Calculated properties

Crystal  System  Theory  Remark  Interfacial Ga–Nb contact density (Ga in the film, Nb in the electrode) [per nm²]  Minimum d(Ga–Nb) across the interface (film Ga, electrode Nb) [Å]  Mean interfacial bond length between film Ga and electrode Nb [Å]  Interfacial Sc–Nb contact density (Sc in the film, Nb in the electrode) [per nm²]  Minimum d(Sc–Nb) across the interface (film Sc, electrode Nb) [Å]  Mean interfacial bond length between film Sc and electrode Nb [Å]
short-circuited NbN(111)/wz-Ga0.67Sc0.33N(0001)/NbN(111) heterostructure with each electrode terminated by its N plane  8 cation planes thick, ordered alloy with zigzag chains of the rarer cation, rock-salt NbN strained to fit the film, abrupt single-domain model, at the interface that the polarization points toward  r2SCAN+rVV10  not checked against measurements; the electrode is strained by up to 6.2%; an electrode reconstructed  7.0  3.37  3.37  10.6  3.61  3.64